1. Sr₉Ni₇O₂₁ (R-3c, No. 167): DFT-HSE06 calculated energy gap 2.7 eV
2. Ni₅Pt₃ (P4/mmm, No. 123): DFT-r2SCAN D(EF) 1.10 per eV per atom
3. AcCrAsO₆ (C2, No. 5): r²SCAN+U shifted to the HSE06 gap direct optical absorption onset E_onset at 1 μm⁻¹ 2.83 eV, calculated onset–gap separation (E_onset − E_gap) 0.02 eV, direct optical absorption onset E_onset at 10 μm⁻¹ 3.97 eV, optical absorption coefficient for vertical transitions at a wavelength of 589 nm 0.00 per μm, ideal solar cell efficiency for a 0.5 μm thick absorber with direct absorption only 5.5 %
4. VRuRh (P6₃/mmc, No. 194): DFT-r2SCAN interband contribution to ε2 at 0.5 eV 37, interband contribution to ε2 at 0.75 eV 27, interband contribution to ε2 at 1 eV 50, interband contribution to ε2 at 1.25 eV 39, interband contribution to ε2 at 1.5 eV 53, interband contribution to ε2 at 2 eV 67